## 3-atom Sb cluster on clean Si(100), p(2×2) asymmetric-dimer reconstruction, unreacted with the surface
DFT-PBEsol results
remark: the same calculation in r2SCAN+rVV10 missed its lab check
energy of the heaped or upright form less the flat-lying form: 0.47 eV

## a 6-atom Zn cluster on bare MgO(100), unreacted with the surface
DFT-PBEsol results
remark: the same calculation in r2SCAN+rVV10 missed its lab check; a larger cell may hold a lower, longer shape; the flat form isn't level
energy of the heaped or upright form less the flat-lying form: -0.09 eV